DFT results

We ran DFT-r2SCAN on Pb3HgS3Te (Pmm2) and found that its density is 7.612 g/cm³, its mean distance to the nearest neighbour is 2.816 Å, its lattice constant a is 4.330 Å, its lattice constant b is 5.867 Å, its lattice constant c is 8.982 Å and its mean distance from the Pb site to its 4 nearest neighbours is 2.940 Å.

When Ti6NbV2Zn3 (Cmmm) is calculated with DFT-PBEsol, the density is 6.162 g/cm³, the mean distance to the nearest neighbour is 2.657 Å, the lattice constant a is 4.477 Å, the lattice constant b is 13.45 Å, the lattice constant c is 6.070 Å and the mean distance from V to its 8 nearest neighbours is 2.667 Å.